Simulation summary

We ran DFT (r2SCAN) on oxygen-site nitrogen complexed with the zinc vacancy in zincite (zinc(II) oxide) (remark: N_O–v_Zn(+3) can rearrange into a lower defect; N_O–v_Zn can rearrange into a lower defect) and found that its transition level above valence band (+3/+1) is 0.17 eV.
When the silver vacancy in K$_2$Ag$_4$S$_3$ (potassium silver sulfide) (C2/m) (atomic position 4i: 0.49, 0, 0.62) is calculated with r²SCAN with HSE06 band edges, the transition level above valence band (0/-1) is 0.03 eV and the transition level below conduction band (0/-1) is 0.85 eV.
When antisite aluminum on the calcium sublattice in Ca$_3$AlN$_3$ (calcium aluminum nitride) (P2$_1$/c) (4e (0.35, 0.72, 0.8)) is calculated with r²SCAN with HSE06 band edges (remark: further charges may be stable), the transition level above valence band (+1/-1) is 3.09 eV and the transition level below conduction band (+1/-1) is 0.55 eV.
When a sulfur self-interstitial in Sc$_2$S$_3$ (scandium sesquisulfide) (C2/m) is calculated with r²SCAN with HSE06 band edges, the transition level above valence band (+2/+1) is 0.17 eV, the transition level below conduction band (+2/+1) is 1.75 eV, the transition level above valence band (+1/0) is 0.28 eV and the transition level below conduction band (+1/0) is 1.63 eV.
When F on S's site in wurtzite CdS (P63mc) is calculated with DD-RSH-CAM, the transition level above valence band (+1/-1) is 2.66 eV and the transition level below conduction band (+1/-1) is 0.16 eV.
When silicon-site boron in pyrope (Mg$_3$Al$_2$Si$_3$O$_{12}$) is calculated with hybrid DFT (HSE06), the transition level above valence band (0/-1) is 1.56 eV and the transition level below conduction band (0/-1) is 5.50 eV.
We ran hybrid DFT (HSE06) on a phosphorus self-interstitial in BaMg$_2$P$_2$ (barium magnesium phosphide) (P-3m1) (remark: further charges may be stable) and found that its transition level above valence band (+3/+1) is 0.52 eV, its transition level below conduction band (+3/+1) is 1.27 eV, its transition level above valence band (+1/-1) is 1.14 eV and its transition level below conduction band (+1/-1) is 0.64 eV.
We ran r²SCAN with HSE06 band edges on Mg on Y's site in zircon-type YAsO4 (I41/amd) (remark: further charges may be stable) and found that its transition level above valence band (0/-1) is 1.50 eV and its transition level below conduction band (0/-1) is 4.61 eV.
When Al on Be's site in Ag2BeSiSe4 (I-4) is calculated with r²SCAN with HSE06 band edges, the transition level above valence band (+1/0) is 2.41 eV and the transition level below conduction band (+1/0) is 0.03 eV.
When a gallium self-interstitial in delafossite copper gallium oxide (R-3m) is calculated with hybrid DFT (HSE06) (remark: further charges may be stable), the transition level above valence band (+2/+1) is 0.63 eV and the transition level below conduction band (+2/+1) is 1.82 eV.
We ran DD-RSH-CAM on Cr on Al's site in Al2GeO4F2 (Pnma) and found that its transition level above valence band (+3/+1) is 0.22 eV, its transition level below conduction band (+3/+1) is 8.91 eV, its transition level above valence band (+1/0) is 1.87 eV, its transition level below conduction band (+1/0) is 7.26 eV, its transition level above valence band (0/-1) is 7.48 eV and its transition level below conduction band (0/-1) is 1.65 eV.
We ran hybrid DFT (HSE06) on the calcium vacancy in CaTi$_2$O$_5$ (calcium titanium oxide) (Pbam) and found that its transition level above valence band (+2/0) is 1.55 eV, its transition level below conduction band (+2/0) is 2.74 eV, its transition level above valence band (0/-2) is 1.59 eV and its transition level below conduction band (0/-2) is 2.70 eV.